First-principles data

DFT-r2SCAN gives TmMn6Si6 (P6/mmm) (remark: 4f levels left out) a calculated electronic band gap of 0.0 eV.

DFT-HSE06 gives Bi2LuO4Cl (P4/mmm) a calculated electronic band gap of 2.4 eV.

DFT-PBEsol gives Hf4SiN3 (P63/mmc) a calculated electronic band gap of 0.0 eV.

r2SCAN+rVV10 predicts that mercury antimonide (HgSb2) (I4122) has a calculated electronic band gap of 0.0 eV.

DFT-r2SCAN gives Pd16S7 (I-43m) a calculated electronic band gap of 0.0 eV. Experiment gives it a band gap of 0 eV (cubic, a metal, no gap).

DFT-HSE06 predicts that monoclinic NbPrO4 (remark: 4f levels left out) has a calculated electronic band gap of 5.4 eV.

DFT-r2SCAN predicts that ε-TiO has a calculated electronic band gap of 0.0 eV.

DFT-HSE06 gives rubidium fluoride (RbF3) (P212121) a calculated electronic band gap of 4.3 eV.